DFT results

AgAl (P-6m2, hexagonal); revPBE; N(E) within ~0.2 eV of E_F: 0.252 states/eV per atom; ⟨v_F⟩: 10.27 10⁵ m/s
InScO3 (C2/m, monoclinic); LDA; cell volume per atom: 12.3 Å^3/atom